Calculated properties

Task: estimate the DD-r2SCAN result for an oxygen-site vacancy complexed with a substitutional strontium impurity at the lanthanum site in hexagonal lanthana (lowest-energy structure taken separately for each charge) (remark: not checked against measurements).
Answer: relaxation volume (charge 0) 5.1 Å³

Q: What does HSE06 hybrid DFT give for C on O's site next to Ga on Zr's site in monoclinic ZrO2 in P21/c (in its lowest form at each charge) (remark: not checked against measurements)?
A: The relaxation volume (charge +1, Fermi level at the valence band top) is 1.1 Å³, the relaxation volume (charge +1, Fermi level at the conduction band bottom) is 0.5 Å³, the slope of the formation energy with tensile biaxial strain in the (001) plane (charge +1, Fermi level at the valence band top) is -148 meV/% and the slope of the formation energy with tensile strain under uniaxial stress along [100] (charge +1, Fermi level at the valence band top) is -101 meV/%.

Task: estimate the DD-r2SCAN result for a substitutional silver impurity at the gallium site in gallium phosphide (GaP) (lowest-energy structure taken separately for each charge) (remark: the spin is unsure; not checked against measurements).
Answer: relaxation volume (charge 0) 4.4 Å³, slope of the formation energy with tensile biaxial strain in the (001) plane (charge 0, minimum over orientations) -64 meV/%, slope of the formation energy with tensile biaxial strain in the (001) plane (charge 0, maximum over orientations) -11 meV/%, slope of the formation energy with tensile strain under uniaxial stress along [110] (charge 0, minimum over orientations) -70 meV/% and slope of the formation energy with tensile strain under uniaxial stress along [110] (charge 0, maximum over orientations) 7 meV/%

Task: estimate the HSE06 hybrid DFT result for a substitutional zirconium impurity at the hafnium site complexed with a substitutional fluorine impurity at the oxygen site in monoclinic hafnia in P21/c, No. 14 (lowest-energy structure taken separately for each charge) (remark: not checked against measurements).
Answer: relaxation volume (charge 0) 3.0 Å³

Task: estimate the HSEsol result for a substitutional zinc impurity at the copper site complexed with a substitutional sodium impurity at the copper site in cubic copper(I) oxide (Cu2O) in Pn-3m, No. 224 (lowest-energy structure taken separately for each charge) (remark: not checked against measurements).
Answer: relaxation volume (charge 0) 6.5 Å³

Q: What does DD-r2SCAN give for a substitutional nitrogen impurity at the oxygen site complexed with a substitutional germanium impurity at the indium site in bixbyite indium(III) oxide (lowest-energy structure taken separately for each charge) (remark: not checked against measurements)?
A: The relaxation volume (charge +3, Fermi level at the valence band top) is 3.7 Å³ and the relaxation volume (charge +3, Fermi level at the conduction band bottom) is 20.8 Å³.

Task: estimate the HSE06 hybrid DFT result for Se on As's site next to interstitial H in zinc-blende GaAs in F-43m (in its lowest form at each charge) (remark: the pair may not be bound).
Answer: relaxation volume (charge +2, Fermi level at the valence band top) 18.3 Å³, relaxation volume (charge +2, Fermi level at the conduction band bottom) 56.1 Å³, slope of the formation energy with tensile biaxial strain in the (001) plane (charge +2, Fermi level at the valence band top, minimum over orientations) -96 meV/%, slope of the formation energy with tensile biaxial strain in the (001) plane (charge +2, Fermi level at the valence band top, maximum over orientations) -93 meV/%, slope of the formation energy with tensile strain under uniaxial stress along [110] (charge +2, Fermi level at the valence band top, minimum over orientations) -62 meV/% and slope of the formation energy with tensile strain under uniaxial stress along [110] (charge +2, Fermi level at the valence band top, maximum over orientations) -32 meV/%

Q: What does DD-r2SCAN give for a substitutional osmium impurity at the tin site in cassiterite (tin dioxide) (lowest-energy structure taken separately for each charge) (remark: not checked against measurements)?
A: The relaxation volume (charge 0) is -3.2 Å³.

Task: estimate the DD-r2SCAN result for a substitutional yttrium impurity at the aluminum site complexed with a substitutional chlorine impurity at the oxygen site in α-aluminum oxide (lowest-energy structure taken separately for each charge) (remark: not checked against measurements).
Answer: relaxation volume (charge +1, Fermi level at the valence band top) 22.8 Å³, relaxation volume (charge +1, Fermi level at the conduction band bottom) 30.8 Å³, slope of the formation energy with tensile biaxial strain in the (001) plane (charge +1, Fermi level at the valence band top) -681 meV/%, slope of the formation energy with tensile strain under uniaxial stress along [100] (charge +1, Fermi level at the valence band top, minimum over orientations) -265 meV/% and slope of the formation energy with tensile strain under uniaxial stress along [100] (charge +1, Fermi level at the valence band top, maximum over orientations) -214 meV/%

Q: What does r2SCAN meta-GGA give for Al on Ge's site next to F on O's site in rutile GeO2 in P42/mnm (in its lowest form at each charge) (remark: not checked against measurements)?
A: The relaxation volume (charge 0) is 0.6 Å³, the slope of the formation energy with tensile biaxial strain in the (001) plane (charge 0) is -27 meV/% and the slope of the formation energy with tensile strain under uniaxial stress along [100] (charge 0) is -7 meV/%.

Task: estimate the HSE06 hybrid DFT result for a substitutional zirconium impurity at the gallium site complexed with a substitutional carbon impurity at the oxygen site in beta-gallium(III) oxide (lowest-energy structure taken separately for each charge) (remark: the pair may not be bound; not checked against measurements).
Answer: relaxation volume (charge +1, Fermi level at the valence band top) 11.6 Å³, relaxation volume (charge +1, Fermi level at the conduction band bottom) 19.0 Å³, slope of the formation energy with tensile biaxial strain in the (001) plane (charge +1, Fermi level at the valence band top) -368 meV/% and slope of the formation energy with tensile strain under uniaxial stress along [100] (charge +1, Fermi level at the valence band top) -131 meV/%

Q: What does r2SCAN meta-GGA give for an antimony-vacancy complex in cubic carbon (C) in Fd-3m, No. 227 (lowest-energy state along the hop path) (remark: depends on the cell's size; this method missed its lab check)?
A: The relaxation volume (charge -1, Fermi level at the valence band top) is 10.9 Å³ and the relaxation volume (charge -1, Fermi level at the conduction band bottom) is 10.1 Å³.